Calculated properties

compound & symmetry & system & method & remark & result \\
\hline
bixbyite In2O3 & Ia-3 & interstitial Na, charge +1, no free-carrier scattering, 1e20 defects/cm³ & PBEsol (partly with r²SCAN force constants) + T-matrix and Boltzmann transport & the same calculation in r2SCAN missed its lab check on dopants that give free carriers; the defect's scattering is probably a little low & decrease in the lattice contribution to the thermal conductivity at 300 K 8.9 %; additional thermal resistivity at 300 K 7.6 m K/kW \\
non-crystalline In-Ga oxide of metal composition In:Ga = 1:5 & - & H atom (of a hydroxyl; nearest O at 0.986 and 1.62 Å; its O has Ga at 1.86 Å (which has 4 O), In at 2.11 Å (6 O)) at interstitial H (charge -1; as a hydroxyl; nearest metals Ga at 2.2 Å, Ga at 2.4 Å, In at 2.7 Å, In at 3.0 Å and Ga at 3.2 Å) & LAK on r²SCAN geometries & such values missed their lab check, which had only other elements; a learned potential made the glass; metals trap two of the electrons, and in HSE06 such forms are almost never as stable as charge +1; includes a lasting rearrangement of the glass & C_Q (e²qQ/h) of ²H 0.221 MHz; EFG asymmetry parameter η 0.05 \\
layered hexagonal (held flat) AlN with Ca on 8.33% of the cation sites and Hf on 8.33% of the cation sites & - & clamped to the wurtzite phase's (0001) plane at -1% biaxial strain, one quasi-random Al40Ca4Hf4N48 cell & r²SCAN+rVV10 & not checked against measurements & lattice parameter a 3.171 Å; cell parameter c 4.607 Å \\
zircon-type HfSiO₄ & - & Si-on-Hf antisite defect paired with N replacing O, charge -2, spin 1/2, about C1 symmetry, nucleus: Hf with 7 O at 2.12 to 2.29 Å and 1 N at 2.15 Å, 3.05 Å from the atom with the most spin & r²SCAN on HSE06 geometries & the isotropic part lacks core polarization & Hf-177 isotropic HFCC 7.69 MHz; axial part (A∥ − A_iso)/2 of the ¹⁷⁷Hf hyperfine tensor -0.24 MHz \\
Si(100)-(2×1), with one H on each dimer atom & - & band of the skeletal bend at C bonded to three C and N (mixed with the motion of the slab's own bonds; the lower in wavenumber of 2 such; 3 modes per cell) at the reacting site after the step Si-H* + Mo(NtBu)2(NMe2)2 → Si-Mo(NtBu)2(NMe2)* + HNMe2, 1.2 nm² cell & r²SCAN+rVV10 & the product may have lower forms & harmonic freq. (intensity-weighted avg.) 373 cm-1; vibrational wavenumber in the harmonic approximation with hydrogen exchanged for deuterium 319 cm-1 \\
clean p(2×2)-reconstructed Ge(100) surface with asymmetric dimers & - & band of the symmetric Hf-N stretch of N bonded to two C and Hf (mixed with the rock of CH3 bonded to N; symmetric N-C stretch of CH3 bonded to N; one mode per cell) at the reacting site after the step Hf(NMe2)4 → Hf(NMe2)3* + NMe2*, 1.3 nm² surface cell & PBEsol & another conformer than in r2SCAN+rVV10; the product may have lower forms & wave number (harmonic) 535 cm-1 \\
V_Ga near the interface of Al₂O₃ on Ga-terminated GaAs(001) & - & at 3.2 Å into GaAs off interface 1, the cation-terminated GaAs (001) upper face bordering Al₂O₃, with bonds to 4 As & HSE06 & one site in one model; the defect moves or rebonds away from this site & total spin moment in charge state +3 0.00 μ_B; minimum As–As distance across the vacancy (q = +3) 2.51 Å \\
α-cristobalite SiO₂(101) surface with 4.9 single silanol groups per nm² & - & C atom (bonded to 2 H, C and Al; C-C 1.54 Å, C-Al 1.95 Å) of intact adsorbed AlEt2Cl, adsorbed at a surface density of 0.61 × 10¹⁴ per cm² & r²SCAN ΔSCF on r²SCAN+rVV10 geometries & its lab check passed, but had no case like this & C 1s core ionization energy (relative to the vacuum level of the surface with no adsorbate, calibrated using one experimental peak) 288.68 eV \\
the gas-phase dissociative electron attachment e⁻ + GaMe3(thf) → GaMe3⁻ + THF & - & thf: tetrahydrofuran & r²SCAN-D4//ωB97X-D3(BJ) & not checked against measurements & thermochemical threshold at 0 K 0.68 eV \\
ZrSi₂ & Cmcm & unsupported (110) film with a thickness of 0.84 nm, made, atomic layers: 14, termination: Si on both faces, as-cut spacing to next Si layer: 0.37 Å & PBEsol + non-self-consistent spin-orbit coupling on rescaled r²SCAN geometries & - & electronic density of states at the Fermi energy, N(EF) 0.403 states/(eV atom) \\
polar orthorhombic (Pca21) HfO₂ with Ba on 6.25% of the cation sites and Mo on 6.25% of the cation sites & - & zero stress, single Hf₂₈Ba₂Mo₂O₆₄ SQS cell, homogeneous polarization switching with polar and spacer layers interchanged & HSE06 on r²SCAN+rVV10 geometries & - & theoretical band-gap energy (at the transition state) 3.25 eV \\
clean GaN(10-10) & - & reaction Mg(C5H5)2(g) → MgC5H5* + C5H5* (dissociative adsorption; MgC5H5 goes to the N atom and C5H5 to the Ga atom) at two top atoms that face each other across a trough (bare Ga and bare N), 1.32 nm² cell & RPBE//r²SCAN+rVV10 & not checked against measurements & E_rxn (product vs. separated reactants) -0.42 eV \\
Cu/Pt(111) (single Cu adatom, 0.25 ML S) & - & - & r²SCAN+rVV10 & the program warned about an electronic state; the added element's arrangement is assumed & closest S separation at the energetically most favourable adsorption site 2.40 Å; height h at the preferred adsorption site, above the top atom of the clean surface 0.30 Å; net atomic charge from Bader analysis at the most stable site 0.46 e; absolute Hirshfeld spin moment of the adatom at its most stable site 0.00 μ_B \\
thermal ALD of MoSi2 on Si-terminated tetragonal MoSi2(112) from MoOCl4, then SiH2I2 & - & doses: 10 Pa for 2 s then 100 Pa for 10 s, with 5 s purges & a mean-field microkinetic model on rev-vdW-DF2 (worse than guessing on published processes) & this model missed its lab check; some by-products' volatility is assumed; saturation is unsure, as dense layers rebuild the surface; no growth of MoSi2, with solid SiO2 favoured; that may be false, as this functional puts deposition too far uphill & net Mo growth per cycle at 200 °C 0.00 atoms/nm²; net Si growth per cycle at 200 °C 0.00 atoms/nm²; net Mo growth per cycle at 300 °C 0.00 atoms/nm²; net Si growth per cycle at 300 °C 0.0078 atoms/nm² \\
RuSi & Pm-3m & freestanding [110]-oriented nanowire, 0.96 nm in diameter,, 24-atom Ru₁₂Si₁₂ repeat unit, axial transport at 300 K & PBEsol + non-self-consistent spin-orbit coupling on rescaled r²SCAN geometries & not checked against measurements & ballistic conductance Gb with EF shifted by -0.2 eV 7.21 G₀; ballistic conductance Gb with EF shifted by -0.1 eV 7.08 G₀; ballistic conductance Gb with EF shifted by +0.1 eV 6.53 G₀; ballistic conductance Gb with EF shifted by +0.2 eV 5.81 G₀ \\
the aqueous conversion of [Fe(C10H12N2O8)]²⁻ (distorted octahedral, quintet, ligand bound by 2 amine N and 4 carboxyl O) to [Fe(C10H12N2O8)(H2O)]²⁻ (octahedral, quintet, ligand bound by 2 amine N and 3 carboxyl O) & - & balanced by liquid water; ligand, in any protonation state: ethylenediaminetetraacetate & ωB97M-V/SMD//B3LYP-D4 with no outer waters & not checked against measurements & standard Gibbs free energy change at 25 °C 19.5 kJ mol⁻¹ \\
gaseous Ca(C12H26O6)(hfac)2 (C12H26O6 has SMILES COCCOCCOCCOCCOCCOC) & - & from the crystal with space group C2/c, Z = 4 per primitive cell, hypothetical packing taken from the Ba analogue & rev-vdW-DF2 & - & total dipole moment μ_tot 0.48 D; ⟨Ca–O⟩ 2.606 Å \\
the gas-phase protolysis Rh(CH2CHCHCH2)Cp + CH3C(O)OH → Rh(CH2CHCHCH2)(CH3C(O)O) + CpH & - & - & ωB97X-D3(BJ) & - & entropy change from separated reactants to the transition state on the singlet potential energy surface at 298 K and 1 bar -175.1 J/(mol K); zero-point vibrational energy contribution to the enthalpy of activation from separated reactants along the singlet path -13.3 kJ mol⁻¹ \\
reaction Ti(CH3)2Cp2* → Ti(cyclo[CCHCHCHCH])(CH3)2(Cp)* + H* on Si-terminated C54-TiSi2(111) precovered with 7.7 CH3 per nm² & - & supercell area of 1.82 nm² & RPBE//rev-vdW-DF2 & the surface itself rearranges & ETS − E(gas-phase reactant) 4.20 eV \\
amorphous In-Zn oxide (In:Zn = 2:1) & - & Zn atom (neighbours O at 1.92, 1.94, 1.96 and 2.09 Å; nearest metal Zn at 2.97 Å; 2.47 Å from the defect) at interstitial H (charge +1; as a hydroxyl; nearest metals Zn at 2.4 Å, Zn at 2.5 Å, Zn at 2.5 Å, In at 2.8 Å and Zn at 2.9 Å) & LAK on r²SCAN geometries & such values missed their lab check; a learned potential made the glass & ⁶⁷Zn quadrupolar coupling constant C_Q 22.9 MHz; EFG asymmetry parameter η 0.40 \\
gas-phase dissociative ionization e⁻ + Fe(CO)3(py) → Fe(CO)2(py)⁺ + CO + 2 e⁻ & - & py: pyridine & B2GP-PLYP-D3(BJ)//ωB97X-D3(BJ) & not checked against measurements; spin-contaminated & thermochemical threshold at 0 K 7.17 eV \\
non-crystalline In-Zn oxide of metal composition In:Zn = 1:3 & - & O atom (bonded to 1 In and 3 Zn at 1.96 to 2.16 Å), undefected host, quenched structure no. 6 & LAK on r²SCAN geometries & such values missed their lab check; a learned potential made the glass & ¹⁷O quadrupolar coupling constant C_Q 2.70 MHz \\
HfZrO4 & Pc & Y on Hf's site, polar orthorhombic phase, Hf and Zr in alternate (001) planes, charge 0, spin 1/2, about C1 symmetry, nucleus: Zr with 7 O at 2.05 to 2.23 Å, 3.16 Å from the atom with the most spin & HSE06 & a lower, rearranged state exists; the defect's images may have set the spin's place; the isotropic part lacks core polarization & ⁹¹Zr anisotropic hyperfine coupling constant b (A∥ = a + 2b) -0.35 MHz \\
monoclinic ZrO₂ & P2₁/c & H interstitial paired with Si replacing Zr, charge 0, spin 1/2, about C1 symmetry, nucleus: O with 1 Si at 1.66 Å and 2 Zr at 2.15 to 2.20 Å, 1.66 Å from the atom with the most spin & HSE06 & this charge is never the stable one & local p-channel spin population (PAW-sphere projection) 0.060 electrons \\
gas-phase ligand-exchange reaction Pt(CH₂CHCH₂)₂ + SiCl(CH₃)₃ → Pt(CH₂CHCH₂)Cl + Si(CH₂CHCH₂)(CH₃)₃ & - & - & PW6B95-D3(BJ)//ωB97X-D3(BJ) & not checked against measurements & ΔH_rxn at 298 K 86.4 kJ mol⁻¹ \\
amorphous Ga-Zn oxide (Ga:Zn = 5:1) & - & O atom (bonded to 2 Ga and 1 Zn at 1.86 to 1.94 Å), defect-free, quenched sample 3 & r²SCAN with semicore states & such values missed their lab check; a learned potential made the glass & ¹⁷O quadrupolar coupling constant C_Q 4.37 MHz \\
reaction Hf(HCl)CpNCl2* → HfCpNCl2* + HCl* on Hf/N-terminated HfN(100) & - & - & harmonic transition-state theory on optB88-vdW//rev-vdW-DF2 & the same calculation in rev-vdW-DF2 missed its lab check on barriers; an adsorbate's ring lies on the surface, and has nearly left its metal; freeing the products takes more than this barrier; only an estimate, as no saddle converged; a reactant or product has no intact minimum & log10(k1/s⁻¹), forward step, T = 200 °C 10.4; log10(k1/s⁻¹), forward step, T = 300 °C 10.7; log10(k1/s⁻¹), forward step, T = 400 °C 11.0 \\
zb-AlN:Sr,Ge with Sr on 4.17% and Ge on 4.17% of cation sites & - & zero pressure, one Al₄₄Sr₂Ge₂N₄₈ SQS & r²SCAN+rVV10 & - & effective coordination number of Al 4.0; mean bond distance of Al to its bonded neighbours 1.896 Å; effective coordination number of Ge 4.0; mean bond distance of Ge to its bonded neighbours 1.884 Å; effective coordination number of Sr 4.0; mean bond distance of Sr to its bonded neighbours 2.312 Å \\
amorphous Ga-Zn oxide (Ga:Zn = 1:2) & - & O atom (bonded to 1 Ga and 2 Zn at 1.82 to 2.02 Å), defect-free, quenched sample 3 & r²SCAN with semicore states & such values missed their lab check; a learned potential made the glass & ¹⁷O quadrupolar coupling constant C_Q -5.07 MHz \\
Al(111) (clean surface) & - & ordered monolayer of the phosphonic acid C7H9O3P (R-PO(OH)2 → RPO3H* + ½ H2, R = benzyl), 4.15 molecules per square nanometre, with 2 in the computational cell & rev-vdW-DF2 & this kind of calculation missed its lab check; such tilts were far too large & avg. tail tilt vs. surface normal 35 ° \\
the aqueous conversion of [VF2(OH)(H2O)3] (octahedral, triplet) to [VF2(OH)(H2O)2] (trigonal bipyramidal, triplet) & - & balanced by liquid water & PBE0-D3(BJ)/SMD//B3LYP-D4 with no outer waters & not checked against measurements & standard Gibbs free energy change at 25 °C -0.8 kJ mol⁻¹ \\
SiO2 on 4H-SiC(1-100) & - & C atom (bonded to 4 Si at 1.86 to 2.03 Å; 2.9 Å from the defect's centre; 1.0 Å into the 4H-SiC from the interface) at interstitial H (charge -1; 1.2 Å into the amorphous SiO2 from the interface) in a stack & HSE06 ΔSCF & atoms' shifts narrowly missed their lab check; one small model of the interface; its carriers may lie in a trap of the stack's own; atoms move off their sites; the H stays a proton, with its electrons on the stack's own atoms & C 1s chemical shift relative to the same atom in the absence of the defect -0.87 eV \\